Calculations on Mn1 Nb1 Ru1 Ti1 (P4mm) with PBEsol (remark: doubtful) yield a mean Fermi velocity of 4.129 10⁵ m/s.

With r²SCAN, we obtain for neutral Pt(Cu) (next to 3 Al, 6 Cu and 3 Pt) in Al1 Cu3 Pt1 (R3m) (35-atom cell, from the pure elements) a defect formation energy of -1.03 eV.

Calculations on a (001) slab of Au1 Cu2 Pd2 (C2/m) (12.9 Å film) with r²SCAN yield a surface energy of 1.70 J/m2.

Calculations on Al(Ga) (site 3 of 5) in ordered In0.375Ga0.625Te0.125Se0.875 (P3m1) (1 in 15) with rVV10 yield a substitution energy of -0.38 eV.

Calculations on Al2 Au2 La1 Zn1 (P-3m1) with LDA (remark: doubtful: it includes the strain energy of another functional's geometry) yield an energy of formation of -0.57 eV/atom.

Calculations on Bi substituting for Se in MgCd2SSe2 (Cmc21) (1 in 12) with HSE06 yield a calculated widest gap near the Fermi level of 0.647 eV, a calculated gap between filled and empty levels of 0.647 eV, a net spin moment of the cell of 1 μB and a largest spin moment on one atom of 0.335 μB.

Calculations on the (100) surface of Cd4HgSSe4 (Imm2) (4.3 Å film) with HISS yield a calculated smallest direct gap of 2.803 eV.

With PBEsol, we obtain for B(N) in In1 N1 Ti3 (R-3m) (1 in 7) a substitution energy of 2.52 eV.

Calculations on Cu5 Rh1 (R32) with PBEsol yield a volume of 11.8 Å³/atom.

With r2SCAN+rVV10+SOC, we obtain for neutral Ti(Nb) (next to 8 Nb) in Nb5 Ta2 Ti1 (I4/mmm) (32-atom cell, from the pure elements) (remark: doubtful: it includes the strain energy of another functional's geometry) a defect formation energy of 0.24 eV.

With PBEsol, we obtain for C(P) (site 1 of 2) in Al2 N1 P1 (Cm) (1 in 9) a calculated widest gap near the Fermi level of 1.966 eV and a calculated gap between filled and empty levels of 0.000 eV.

Calculations on Ge3 Nb1 Si1 Ti1 (C2) with PET-OMat-S (machine-learned potential) yield a lowest optical phonon at the zone centre (negative if imaginary) of 112.1 cm⁻¹.